r²SCAN+rVV10 gives ZrRb2Se6 in No. 143 a volume per atom of 29 Å³ per atom. HSE06 predicts that NaLu2HF6 in C2/m has a volume per atom of 13 Å³ per atom.